DFT results

With transition-state theory on HSE06-D3(BJ)//r²SCAN+rVV10, we obtain for the reaction [C3H4F3S]* + HfCl4 → Cl* + [C3H4F3S]HfCl3 at a full inhibitor layer of CF3C2H4SH (bound by CF3C2H4SH + OH* → C3H4SF3* + H2O; 3.3 per nm²) on amorphous HfO₂ surface with an OH density of 6.7 nm⁻² (1.19 nm² cell, gas at 10 Pa) (remark: not checked against measurements; from a constrained structure, not a true saddle; one patch of a glass that a learned potential made; the constraint may raise the top; the products lie above the transition state; with estimated vibrations) a log10 of the rate constant of the reaction from the adsorbed state in s⁻¹ (250 °C) of 5.4. Calculations on the reaction O-[C3H9Si]* + TiI4 → O-TiI3* + [C3H9Si]I at a full inhibitor layer of (dimethylamino)trimethylsilane (bound by SiMe3(NMe2) + H* → SiC3H9* + C2H7N; 0.7 per nm²) on methyl-terminated amorphous SiO₂ with residual OH (2.8 Si-CH₃ and 1.4 OH per nm²), a model of SiOCH (1.45 nm² cell, gas at 10 Pa) with transition-state theory on optB88-vdW//r²SCAN+rVV10 (remark: not checked against measurements; one patch of a glass that a learned potential made; the slab may have a lower form; with estimated vibrations) yield a log10 of the rate constant of the reaction from the adsorbed state in s⁻¹ (400 °C) of -2.8.